In the lab, unstrained InGaP2 (phase not stated) shows a band gap of 1.8 eV. According to HSE06@PBE, InGaP₂ (space group P3m1, No. 156) (under biaxial strain of +1.5% in the (0001) plane) has a theoretical band gap Eg of 1.2 eV.

At the PW91 level, GeSi3O8 (space group P-4) (+3% uniaxial strain along [100]) shows a theoretical band gap Eg of 5.5 eV.

According to DFT (PBE), a two-dimensional crystal of MoTeSe (remark: doubtful: the gap is so narrow that the bands may be crossed or inverted) has a theoretical band gap Eg of 0.1 eV.

At the LDA (VWN) level, InGaS₂ (space group R3m, No. 160) shows a theoretical band gap Eg of 0.7 eV.

In the lab, Al0.5In0.5N (alloy, wurtzite, P63mc) shows an optical gap of 2.56 eV (film, sputtered on sapphire, degenerate n-type 10^20-10^21 cm-3, Burstein-Moss shifted). According to PBE0, InAlN₂ (space group P3m1, No. 156) has a theoretical band gap Eg of 2.7 eV.

At the HSE06 hybrid DFT level, Mo₄S₅Se₃ (space group Pm, No. 6) (ordered Pm structure with 50% unlike-atom pairs) shows a theoretical band gap Eg of 1.3 eV.

According to DFT (PBE), SnGeO₄ (space group C2/m, No. 12) (in the unit cell of SnSiO₄) has a theoretical band gap Eg of 2.3 eV.

According to DFT-LDA, CaZn₂NSb (space group Pmmm, No. 47) has a theoretical band gap Eg of 0.0 eV.

According to DFT (PBEsol), Zr4PtZn (space group C2/m) (+2% biaxial strain in the (001) plane) has a theoretical band gap Eg of 0.0 eV.

At the HSE06@PBE level, SiSbAsO7 (space group P63) (+2.4% biaxial strain in the (11-20) plane) shows a theoretical band gap Eg of 3.6 eV.

At the TPSS level, B₆N₅Sb (space group Cm, No. 8) shows a theoretical band gap Eg of 0.0 eV.

At the HSEsol level, ScInN₂ (space group P4/mmm, No. 123) (at a pressure of 3 GPa) shows a theoretical band gap Eg of 1.5 eV.